Al5Sb3Se3 (Pmm2) was studied in PET-OMAD-S+D3(BJ) (machine-learned potential), where its shear modulus (Hill average) equals 19.03 GPa, its Young's modulus (Hill average) equals 48.68 GPa and its Poisson's ratio (Hill average) equals 0.279.
Within DFT (r2SCAN), the (001) facet of indium gallium telluride InGaTe₃ (P2₁/c) (16.6 Å thick film) is found to have an electron affinity of 4.31 eV.